Q: What does rev-vdW-DF2 give for in-plane C_Te + V_Te pair in a suspended 2H-MoTe2 monolayer?
A: The stable charge state at midgap Fermi level is 0.00 e.

Task: estimate the HISS + one-dimensional multiphonon theory with HSE06 coupling result for the boron–hydrogen complex (B_Al–H_i) in w-aluminum nitride (spin state with total moment 0 μB for defect charge +1 and 1 μB for defect charge 0) (remark: one charge is never the lowest (negative U); other routes probably dominate; such values missed their lab check badly, and real capture can be far faster).
Answer: direct NMP electron capture cross section, 300 K, charge state +1 1.8e-16 cm²

Q: What does r²SCAN give for Nb substituting for Al at the Σ5 (310)[001] symmetric tilt grain boundary in RhAl with the CsCl structure (solute at its minimum-energy site, area per solute 0.84 nm²)?
A: The closest Nb-Rh separation at the solute atom is 2.68 angstrom, the closest Nb-Al separation at the solute atom is 3.01 angstrom, the on-site moment of the Nb solute by Hirshfeld population analysis is 0.00 μ_B and the atomic volume of the Nb solute (Voronoi) is 16.0 Å^3.

Q: What does RPBE give for diffusion of the interstitial N along the coincidence interface of NiAl(110) with N-terminated wurtzite AlN(000-1) (lattices matched 8:11 by surface cells, in-plane rotation 12.4°, AlN lattice strained to fit by 3.7% and -2.7%) (remark: the same calculation in r2SCAN missed its lab check; an idealized interface)?
A: The migration energy along [001] is 1.78 eV, the migration energy along [1-10] is 1.78 eV, the lowest-direction migration energy relative to bulk is 1.38 eV and the migration barrier in the easiest direction minus the bulk's, plus the segregation energy is -0.66 eV.

Q: What does optB88-vdW//rev-vdW-DF2 give for RhCl(PF3)2(ads) → Rh(PF3)2(ads) + Cl(ads) on the Rh(100) surface (remark: this method puts whole depositions too far uphill; a bond is so stretched that an adsorbate may be little more than its pieces; a ligand is bound by another atom than usual)?
A: The ΔEr (each adsorbed species calculated separately) is -0.26 eV.

Task: estimate the RPBE on r2SCAN+rVV10 geometries result for a T-phase (P4mm) PbZr0.5Ti0.5O3 (001) layer between two grounded Ni (001) contacts (17 cation planes (monodomain), PbO termination, ordered alloy, fcc nickel electrodes strained to the film) (remark: the same calculation in r2SCAN+rVV10 missed its lab check; an interface reacted; includes any change in the interface's bonding).
Answer: electron barrier change ΔΦn upon polarization switching (away from the electrode minus toward it) 0.17 eV

Q: What does HSE06 give for a rhodium substitutional on magnesium in periclase (magnesia) (charge -1, spin 1, about Oh symmetry, nucleus: Mg with 6 O at 1.97 to 2.12 Å, 4.25 Å from the atom with the most spin, mean of 6 alike) (remark: the isotropic part lacks core polarization)?
A: The smallest-magnitude principal value of the ²⁵Mg hyperfine tensor is -1.88 MHz, the ²⁵Mg HFC principal component Aii (middle in magnitude) is -1.88 MHz and the magnesium-25 hyperfine interaction along the principal axis of strongest coupling is -2.46 MHz.

Task: estimate the RPBE result for a single iron adatom at the B-type step edge, with its triangular microfacet, on palladium (111) (remark: the same calculation in r2SCAN+rVV10 missed its lab check on metal adatoms; the adatom is metastable, as it's lower once it enters or rearranges the surface; the slab's magnetism may be an artefact).
Answer: adsorption energy at the step foot, relative to the free atom (negative = bound) -4.179 eV

Q: What does RPBE//rev-vdW-DF2 give for the reaction CH2CH* → CH2* + CH* on Al-terminated NiAl(100) (remark: only an estimate, as no saddle converged)?
A: The transition-state energy relative to the adsorbed reactant is 1.48 eV.

Q: What does HISS give for a mercury substitutional on aluminum in sapphire (aluminum oxide) (spin state with total moment 0 μB for defect charge -1 and 1 μB for defect charge -2) (remark: this method missed its lab check)?
A: The (−/2−) double acceptor level above the valence band is 8.20 eV and the (−/2−) double acceptor level below the conduction band is 1.25 eV.

Q: What does HSE06 give for V_O with added N near the a-SiO2/a-InGaZnO4 interface (0.3 Å into the a-SiO2 from interface 1) (remark: one site in one model; a metastable level; the defect moves or rebonds away from this site; a nearby site is lower; a lower state of another sort isn't counted; includes a wider rearrangement of the stack; an unsure charge correction; its depth differs with its charge; this method missed its lab check)?
A: The thermodynamic transition level ε(+4/+3) relative to the valence band maximum of amorphous InGaZnO4 is 1.60 eV.

Q: What does r²SCAN give for an O atom (bonded to 3 In and 1 Ga at 1.94 to 2.34 Å) in amorphous InGaO_x (In/Ga = 1/1) (undefected host, quenched structure no. 6) (remark: such values missed their lab check; a learned potential made the glass)?
A: The electric quadrupole coupling constant C_Q of the O-17 nucleus is -1.71 MHz and the electric field gradient asymmetry parameter is 0.42.